First-principles data

1. PbSO (P213): MS2 computed band gap 0.0 eV
2. Ti2MoC2Si (P63mc): DFT-r2SCAN electronic density of states near the Fermi level (within about 0.4 eV) 0.336 states/eV per atom
3. AlGeS3 (P-31m): rev-vdW-DF2 ΔHf -0.8 eV atom⁻¹
4. ZrV2O7 (zirconium vanadate) (Pa-3), Hf-for-vanadium substitution (Hf_V), on 1 of 8 sublattice sites: r²SCAN+D3(BJ)-ATM M_tot per cell 1 Bohr magnetons, largest on-site spin moment 0.098 Bohr magnetons
5. Au5Zn2Al2 (C2/m), (010) face, 4.4 Å slab: DFT-PBEsol work function Φ 4.7 eV
6. CdAl4As4Se (Cm): DFT-r2SCAN (remark: doubtful) average electron effective mass 0.34 m_0
7. Mg4La2PtCu (Amm2), (010) face, 8.7 Å slab: DFT-PBEsol surface formation energy 1.0 J/m2
8. LaZrCu (Cmcm): SOGGA (remark: doubtful: it includes the strain energy of another functional's geometry) ΔHf 0.0 eV atom⁻¹
9. FeCoPd2Mn2Ni2 (P2/m): PET-OMat-S (machine-learned potential) polycrystalline transverse sound velocity 2.525 km/s, Debye temperature derived from elastic moduli 354.9 K
10. ScZrRuCo (F-43m), Ni-for-Co substitution (NiCo), on 1 of 8 sublattice sites: PET-OMat-S (machine-learned potential) substitutional energy -0.1 eV
11. Cu3Sn, slab model of the (0001) surface, about 8 Å thick, with antimony in place of the outermost tin: AM05 work function Φ 4.3 eV
12. KNaTeBr6 (P312), (11-20) face, 14.7 Å slab: PET-OMat-S (machine-learned potential) surface formation energy 0.2 J/m2
13. CaLaPd4Ge2 (P-6m2), (11-20) face, 10.9 Å slab: vdW-DF3-opt1 electronic density of states near the Fermi level (within about 0.2 eV) 0.664 states/eV per atom
14. NiAuSn2 (Pmmn): SevenNet-l3i5 (machine-learned potential) volume per atom 21 Å³ per atom
15. Rb2ZrBr6 (I4/m), neutral Br-site vacancy (VBr) (5-fold site), 36-atom host supercell: DFT-PBEsol M_tot per cell 1 Bohr magnetons, largest on-site spin moment 0.173 Bohr magnetons
16. Sr2VN3 (C2/c), (001) face, 18.3 Å slab: rMS-RPBEl computed smallest valence-to-conduction band gap at the same k-point 1.854 eV
17. trirutile Ta2VO6: r²SCAN+D3(BJ) (remark: not the ground state) largest on-site spin moment 2.217 Bohr magnetons
18. Mg3YPd4 (P4/mmm), Zr-for-Y substitution (ZrY), on 1 of 4 sublattice sites: MACE-MPA-0 (machine-learned potential) substitutional energy 0.5 eV
19. Co5Cu2 (R-3m): DFT-r2SCAN volume per atom 11 Å³ per atom
20. Sc3CuZn3Si2 (P31m), Ga substituting for Si, 1 in 6: DFT-PBEsol substitutional energy 0.4 eV
21. Ni4ZnO8 (R-3m), Ir-for-Ni substitution (IrNi) (site 1 of 2), on 1 of 8 sublattice sites: r²SCAN-L (remark: not the ground state; doubtful: it includes the strain energy of another functional's geometry) substitutional energy 1.0 eV
22. Ca3Sc2HfAs6 (C2/m), neutral As-site vacancy (VAs) (site 2 of 2), 36-atom host supercell: DFT-r2SCAN electronic density of states near the Fermi level (within about 0.4 eV) 0.285 states/eV per atom
23. BaSc2S3 (P-3m1), (11-20) face, 3.8 Å slab: optB88-vdW work function Φ 2.5 eV
24. Hf2Ta2CN3 (P-3m1), Nb-for-Ta substitution (NbTa), on 1 of 8 sublattice sites: DFT-r2SCAN substitutional energy -0.1 eV